DFT results

| crystal | system | method | net atoms-in-molecules (AIM) charge of the adsorbate [e] | work function shift on adsorption at 1 adsorbate per 1.59 nm² [eV] | highest harmonic vibrational frequency of the adsorbate [cm^-1] |
|---|---|---|---|---|---|
| Ru(cyclo[C(C(CH3)2)CHCHC(CH3)CHCH])(chd) adsorbed on Ru(10-11) | chd: 1,3-cyclohexadiene | rev-vdW-DF2 | -0.76 | -1.35 | 3063 |